Computed values

Q: What does r2SCAN+rVV10 give for a (10-1)-oriented surface of B7F64FeSb8 (Pm)?
A: The surface energy is 0.19 J m-2.

Q: What does r2SCAN+rVV10 give for the (010) surface of Sc2HfGe7Te12 (C2/m)?
A: The surface energy is 0.40 J m-2.

Task: estimate the r²SCAN result for a (312)-oriented surface of SiTa2 (I4/mcm).
Answer: surface energy 2.80 J m-2

Q: What does r²SCAN give for a (010)-oriented surface of Os2Re2YZr (Cmc21)?
A: The surface energy is 2.54 J m-2.

Q: What does r²SCAN give for the (10-4) surface of GdYGa18B4N24 (P1)?
A: The surface energy is 1.37 J m-2.

Q: What does r2SCAN+rVV10 give for a (101)-oriented surface of Bi2In4S9 (P21/m)?
A: The surface energy is 0.40 J m-2.

Task: estimate the r²SCAN result for a (001)-oriented surface of As2CsGa2Ir2Ru2 (P-4m2).
Answer: surface energy 0.33 J m-2

Task: estimate the r2SCAN+rVV10 result for the (331) surface of Ba6RuSn2 (Fm-3m).
Answer: surface energy 0.53 J m-2

Task: estimate the r²SCAN result for a (110)-oriented surface of BaCaCsH3S (I4mm).
Answer: surface energy 0.36 J m-2

Task: estimate the r2SCAN+rVV10 result for a (10-11)-oriented surface of O25Sr10V6 (P-6).
Answer: surface energy 0.87 J m-2

Q: What does r²SCAN give for the (102) surface of TbZr2Ru3 (P4/mmm)?
A: The surface energy is 2.25 J m-2.

Q: What does r²SCAN give for a (102)-oriented surface of Al2OsPtY2 (Pmc21)?
A: The surface energy is 1.42 J m-2.